DFT results

formula, case, theory, remark, result
otherwise H-covered Si(001)-2×1 with rebonded SB steps, "reaction SiH4(g) → SiH3* + H* (dissociative adsorption) at the two atoms of the upper terrace's last dimer (bare Si and bare Si), 4.73 nm² cell", transition-state theory on HSE06-D3(BJ)//r²SCAN+rVV10 with a CCSD(T) cluster correction, r2SCAN+rVV10 missed its lab check on barriers, "log10 of the rate of crossing the barrier in s⁻¹ (from the gas at 1 Torr, per free site, 400 °C) 0.8; log10 of the rate of crossing the barrier in s⁻¹ (from the gas at 1 Torr, per free site, 600 °C) 1.3; log10 of the rate of crossing the barrier in s⁻¹ (from the gas at 1 Torr, per free site, 800 °C) 1.6; log10 of the rate of crossing the barrier in s⁻¹ (from the gas at 1 Torr, per free site, 1000 °C) 1.9; log10 of the rate constant of crossing the barrier in s⁻¹ (from the adsorbed state, 400 °C) 7.3; log10 of the rate constant of crossing the barrier in s⁻¹ (from the adsorbed state, 600 °C) 8.1"
the gas-phase dissociative electron attachment e⁻ + TiCpMe3 → TiCpMe2⁻ + CH3, -, PBE0-D3(BJ)//ωB97X-D3(BJ), not checked against measurements, thermochemical threshold energy at 0 K 1.70 eV